Computed values

second transition state in the aqueous cleavage of the Si-O bond of Si(OH)2F-OSiH3 (a cluster model of SiO2) by water (helped by F⁻), 3 further explicit waters, etchant at 1 mol/L, associative path; at this point: H transfer / ωB97M-V/SMD//B3LYP-D4 (remark: the vibrations don't confirm a saddle) / Wiberg bond index of the Si–O bond to the leaving group 0.64 / IAO charge on the central Si atom 1.91 e / leaving-oxygen IAO charge -1.01 e